* monoclinic Sn4Hg2S3Te3 (space group Pm): GW (G0W0@r²SCAN) photon energy at which the absorption coefficient reaches 10 μm⁻¹ 1.470 eV, reflectivity R(λ = 589 nm) 51.03 %, real part of the complex refractive index at 589 nm 4.337, optical constant k at λ = 589 nm 2.635, real part of the complex refractive index at 193 nm 1.302, optical constant k at λ = 193 nm 1.766
* tetragonal K2TeCl4I2 (space group I4/mmm): r2SCAN meta-GGA photon energy at which the absorption coefficient reaches 10 μm⁻¹ 2.366 eV, reflectivity R(λ = 589 nm) 21.28 %, real part of the complex refractive index at 589 nm 2.713, optical constant k at λ = 589 nm 0.002, real part of the complex refractive index at 193 nm 1.204
* orthorhombic TeO2 (space group Pmc21): mTASK photon energy at which the absorption coefficient reaches 10 μm⁻¹ 5.020 eV, reflectivity R(λ = 589 nm) 11.43 %, real part of the complex refractive index at 589 nm 2.021, optical constant k at λ = 589 nm 0.000, real part of the complex refractive index at 193 nm 2.437, optical constant k at λ = 193 nm 1.175; vs measured: TeO2 (P41212): refractive index = 2.26 (at 633 nm)
* beta-BeO: DFT-LDA photon energy at which the absorption coefficient reaches 10 μm⁻¹ 7.978 eV, reflectivity R(λ = 589 nm) 7.297 %, real part of the complex refractive index at 589 nm 1.740, optical constant k at λ = 589 nm 0.000, real part of the complex refractive index at 193 nm 1.932, optical constant k at λ = 193 nm 0.000; vs measured: BeO (bromellite (wurtzite type), P63mc): refractive index = 1.719 (at 589 nm)
* monoclinic Os2SiGe (space group P21): WC photon energy at which the absorption coefficient reaches 10 μm⁻¹ 1.004 eV, reflectivity R(λ = 589 nm) 46.07 %, real part of the complex refractive index at 589 nm 4.514, optical constant k at λ = 589 nm 1.754, real part of the complex refractive index at 193 nm 2.983, optical constant k at λ = 193 nm 2.839
* tetragonal Ti4Pt4AlInSb2 (space group I-4): DFT (PBEsol) photon energy at which the absorption coefficient reaches 10 μm⁻¹ 1.396 eV, reflectivity R(λ = 589 nm) 56.87 %, real part of the complex refractive index at 589 nm 4.327, optical constant k at λ = 589 nm 3.428, real part of the complex refractive index at 193 nm 1.565, optical constant k at λ = 193 nm 2.219
* monoclinic BaSrIn4O8 (space group Pm): evGW0@PBEsol photon energy at which the absorption coefficient reaches 10 μm⁻¹ 4.545 eV, reflectivity R(λ = 589 nm) 10.00 %, real part of the complex refractive index at 589 nm 1.925, optical constant k at λ = 589 nm 0.000, real part of the complex refractive index at 193 nm 2.251, optical constant k at λ = 193 nm 0.511
* MgAg2GeSe4 (space group C2): r2SCAN meta-GGA photon energy at which the absorption coefficient reaches 10 μm⁻¹ 1.937 eV, reflectivity R(λ = 589 nm) 31.50 %, real part of the complex refractive index at 589 nm 3.196, optical constant k at λ = 589 nm 1.028, real part of the complex refractive index at 193 nm 2.405, optical constant k at λ = 193 nm 1.787